Calculated properties

At the PBEsol ΔSCF on r²SCAN+rVV10 geometries level, a Zr atom (bonded to 4 I, and to O of the surface) of intact adsorbed ZrI4 on hydroxylated α-cristobalite SiO2(101) (single silanols, 4.9 OH/nm²) (at a coverage of 0.61/nm²) (remark: not checked against measurements; less sure for a transition metal in a compound) shows a Zr 3d5/2 XPS peak shift in binding energy, referenced to Zr with 4 bonded I neighbours in ZrI4 vapour of -0.67 eV. According to r²SCAN with semicore states, an O atom (bonded to 1 In, 1 Ga and 1 Zn at 1.85 to 2.11 Å) in a-InGaZnO4 (sample 7, generated by quenching, no defect introduced) (remark: such values missed their lab check; a learned potential made the glass) has a C_Q (e²qQ/h) of ¹⁷O of 5.85 MHz.